DFT results

Task: estimate the AM05 result for HfRhAs [#62] (remark: doubtful: it includes the strain energy of another functional's geometry).
Answer: formation energy per atom -1.00 eV per atom

Task: estimate the HSE06 result for SrGeN$_2$ [#14].
Answer: computed largest gap near E$_F$ 3.949 eV and computed energy separation between the highest filled and lowest empty states 3.949 eV

Task: estimate the HSE06 result for W$_9$Mo$_2$Si$_{16}$ [#1] (dopants far apart) (remark: doubtful: it includes the strain energy of another functional's geometry).
Answer: pair binding energy (negative = bound) -1.195 eV

Task: estimate the r2SCAN result for a neutral vacancy on the tin sublattice (5-fold site) in Ba$_2$Ag$_4$InSn$_3$ [#115] (30 atoms per supercell).
Answer: electronic density of states near the Fermi level (within about 0.4 eV) 0.497 states/eV per atom

Q: What does LDA give for the (010) surface of ScZrZn$_2$ [#63] (9.3 Å thick film)?
A: The electron work function is 4.11 eV.

Task: estimate the HISS result for the (11$\bar{2}$0) surface of Ga$_3$Al$_2$P$_4$Sb [#160] (3.9 Å thick film).
Answer: computed smallest direct gap 2.829 eV

Task: estimate the EAM (force field) result for the (0001) surface of Ag3Cu [P63/mmc] (9.1 Å film).
Answer: γ$_{surf}$ 0.90 J m⁻²

Q: What does r2SCAN give for Mg substituting for Ca in BaSrCaFeO6 [F-43m] (1 in 4)?
A: The substitutional energy is 0.75 eV.

Task: estimate the PBEsol result for the (10$\bar{1}$0) surface of CsVI$_3$ [#194] (13.8 Å thick film) (remark: not the ground state).
Answer: magnetic moment 0.60 μB/atom

Experimentally, VO2 (P21/c) has a formation enthalpy of -717.6 kJ/mol (298.15 K).
Q: What does r2SCAN give for VO$_2$ [#63]?
A: The formation energy per atom is -2.59 eV per atom.

Q: What does r2SCANh give for an antimony dopant on a bismuth site in BiInMn$_2$O$_6$ [#146] (substituted fraction x = 1/4)?
A: The computed largest gap near E$_F$ is 1.509 eV, the computed energy separation between the highest filled and lowest empty states is 1.509 eV, the total magnetic moment per cell is 34 μ_B and the maximum atom-resolved spin moment is 4.300 μ_B.

Task: estimate the mBEEF result for YPd8Ga4 [C2/m].
Answer: electronic density of states near the Fermi level (within about 0.4 eV) 0.388 states/eV per atom

Task: estimate the HSE06 result for Fe$_{11}$Co [#187].
Answer: bulk modulus K 327 GPa

Q: What does rVV10 give for a 2D sheet of PbZnSeTe [#156] (N = 3 layers) (remark: doubtful)?
A: The E$_{vac}$ − E$_{CBM}$ is 4.75 eV.

Q: What does PBEsol+DMFT give for a neutral phosphorus antisite on the manganese site in SrMnP [#129] (24 atoms per supercell)?
A: The largest paramagnetic-state d-shell local moment at long times is 1.610 μ_B and the maximum equal-time d-shell moment is 2.428 μ_B.

Q: What does MS-PBEl give for a neutral vacancy on the titanium sublattice (site 3 of 3) in Ti$_4$Mo$_3$Al$_9$ [#123] (32-site supercell, all Δμ = 0 relative to the elemental phases) (remark: doubtful: it includes the strain energy of another functional's geometry)?
A: The formation energy E$_f$ is 1.62 eV.

Q: What does optB88-vdW give for the (11-20) surface of VMoC [P3m1] (7.4 Å film) (remark: doubtful: it includes the strain energy of another functional's geometry)?
A: The γ$_{surf}$ is 3.55 J m⁻².

Task: estimate the r2SCAN result for a tungsten dopant on a tantalum site in Ta$_2$O$_5$ [#55] (12.5% W substitution).
Answer: lattice parameter a 5.631 Å, unit-cell edge length b 12.00 Å, unit-cell parameter c 3.573 Å, average distance from the dopant site to its 5 nearest neighbors 1.885 Å and relative variation of the volume per atom -0.261 %

Q: What does PBEsol give for the (001) surface of TiNiCu$_2$ [#129] (10.4 Å thick film)?
A: The electron work function is 4.82 eV.

Task: estimate the HSE06 result for a gallium dopant on a zinc site (site 1 of 2) in Ag$_6$Zn$_6$Sn [#12] (substituted fraction x = 1/12).
Answer: substitutional energy 0.07 eV

Task: estimate the r2SCAN result for the (100) surface of HfRuNiSi$_2$ [#119] (7.6 Å thick film).
Answer: electron work function 4.60 eV

Q: What does LDA give for the (11$\bar{2}$0) surface of VMo$_2$CrN$_4$ [#187] (4.1 Å thick film) (remark: doubtful: it includes the strain energy of another functional's geometry)?
A: The γ$_{surf}$ is 3.17 J m⁻².

Q: What does r2SCAN+SOC give for TaWN [P4/nmm]?
A: The electronic density of states near the Fermi level (within about 0.4 eV) is 0.246 states/eV per atom.

Q: What does LDA give for a bismuth dopant on a titanium site in B11 TiAg [#129] (substituted fraction x = 1/16)?
A: The electronic density of states near the Fermi level (within about 0.4 eV) is 0.659 states/eV per atom.